DFT results

tetragonal NdTiGe (space group No. 129)
functional: r2SCAN
shear modulus μ: 49 GPa
modulus of elasticity: 122 GPa

rorisite (calcium fluorochloride) (space group No. 129)
functional: diffusion Monte Carlo on cohesion (with LDA's fixed nodes, against r2SCAN)
cohesive energy correction ΔE_coh from diffusion quantum Monte Carlo: -0.06 eV atom⁻¹

monoclinic Sc₅SiTe₅(001) (space group No. 12)
functional: r2SCAN+rVV10
surface energy σ: 0.68 J/m2

monoclinic AgSbTe (space group No. 12)
functional: r2SCANh
calculated bandgap energy: 0.00 eV

tetragonal BeCdGe₂P₄ (space group No. 82)
functional: r2SCAN
mean atomic volume: 19.9 A^3/atom

RbNaPbO3 (space group C2/c), (20-1) surface
functional: r2SCAN+rVV10
surface energy σ: 0.68 J/m2

Ba2(O2)F2 (space group C2/m)
functional: HSE06
calculated min. direct gap: 5.06 eV

cubic Sr₂MnZrO₆ (space group No. 225)
functional: r2SCAN+U
magnetic moment: 0.00 μB per atom

monoclinic HgBiSb(010) (space group No. 12)
functional: r2SCAN+rVV10
surface energy σ: 0.39 J/m2

Ti2V2O7 (space group P-1)
functional: r2SCAN+U
largest atom-resolved magnetic moment: 1.46 Bohr magnetons
magnetisation μ0M: 0.00 T
FM stabilisation energy against the most favourable competing order: -34 meV per magnetic atom

triclinic TiSn₄O₁₀ (space group No. 2)
functional: r2SCAN
bulk elastic modulus: 212 GPa

orthorhombic Fe₅CoGa₂ (space group No. 55)
functional: PBEsol
bulk elastic modulus: 200 GPa

orthorhombic HoCoAl₂ (space group No. 63)
functional: r2SCAN
mean atomic volume: 17.3 A^3/atom

tetragonal Ca₅SeS₄ (space group No. 139)
functional: diffusion Monte Carlo on cohesion (with LDA's fixed nodes, against r2SCAN)
cohesive energy correction ΔE_coh from diffusion quantum Monte Carlo: -0.14 eV atom⁻¹

Na2GaH5 (space group I41/amd)
functional: r2SCAN
mean atomic volume: 14.6 A^3/atom

tetragonal Al₂SeS₂ (space group No. 109)
functional: derived from diffusion Monte Carlo on cohesion (with LDA's fixed nodes) and from the RPA on formation and cohesion (on r2SCAN's orbitals)
RPA underbinding in the cohesive energy: 0.20 eV atom⁻¹

2H-SnS2 (space group P-3m1)
functional: HSE06
calculated min. direct gap: 2.74 eV
calculated band gap including spin-orbit coupling: 2.32 eV
measured: smallest direct gap 2.88 eV (CdI2 type (C6), direct transition, optical absorption), band gap 2.2 eV (298 K, direct)

Mg2TeSe (space group R3m)
functional: r2SCAN+rVV10
theoretical density: 3.58 g/cc
energy above the convex hull of competing phases: 38 meV atom⁻¹
atomization energy per atom: 3.42 eV atom⁻¹

rhombohedral Tl₂BaTe₂ (space group No. 166)
functional: r2SCAN
mean atomic volume: 39.6 A^3/atom

orthorhombic ScTi₃N₄ (space group No. 65)
functional: r2SCAN+DMFT at 600 K, paramagnetic
ratio of the DMFT effective mass to the band mass: 1.18
electronic specific heat coefficient γ per formula unit from dynamical mean-field theory: 8.3 mJ/(mol K²)
instantaneous on-site magnetic moment m_inst (DMFT): 1.409 Bohr magnetons
long-lived local magnetic moment (DMFT): 0.09 Bohr magnetons
DMFT spectral gap in the paramagnetic state: 0.0 eV

HgCrO(PO4) (space group C2/c)
functional: r2SCAN+U
largest atom-resolved magnetic moment: 2.37 Bohr magnetons
magnetisation μ0M: 0.00 T
FM stabilisation energy against the most favourable competing order: -22 meV per magnetic atom

rhombohedral KBiTe₂ (space group No. 166)
functional: AFQMC on cohesion (against r2SCAN+rVV10)
auxiliary-field quantum Monte Carlo correction to the cohesive energy: -0.09 eV atom⁻¹

CaPd2Si2 (space group I4/mmm)
functional: r2SCAN
magnetic moment: 0.00 μB per atom

hexagonal Hf₂GaN(101̄1) (space group No. 194)
functional: r2SCAN
surface energy σ: 1.79 J/m2

tetragonal Mg₂GeSiP₄ (space group No. 82)
functional: r2SCAN
formation energy per atom: -0.47 eV atom⁻¹

pyrite-type osmium disulfide(100)
functional: r2SCAN
valence band maximum below the vacuum level: 5.07 eV

monoclinic CsLi₂(OH)₃(102̄) (space group No. 11)
functional: r2SCAN
surface energy σ: 0.25 J/m2

orthorhombic V₅P₂N (space group No. 55)
functional: r2SCAN
calculated bandgap energy: 0.00 eV

monoclinic Ag₃CoF₆ (space group No. 14)
functional: r2SCAN+U
magnetic moment: 0.00 μB per atom

ZrNbCu (space group P4/nmm), (102) surface
functional: r2SCAN
work function Φ: 3.63 eV

alpha-vanadyl sulfate
functional: r2SCAN+U+rVV10
remark: the magnetic order is undecided
largest atom-resolved magnetic moment: 0.73 Bohr magnetons
magnetisation μ0M: 0.15 T
FM stabilisation energy against the most favourable competing order: 0.0 meV per magnetic atom

monoclinic Na₂MnTiS₄(111) (space group No. 10)
functional: r2SCAN
valence band maximum below the vacuum level: 4.29 eV